First-principles data

ωB97M-V/SMD//B3LYP-D4 with no outer waters predicts that [GeCl(H2O)2]+ in aqueous media (three-coordinate pyramidal, singlet) has a germanium–chlorine Wiberg bond order (WBO) of 0.91 and a WBI(Ge–OH₂) of 0.45.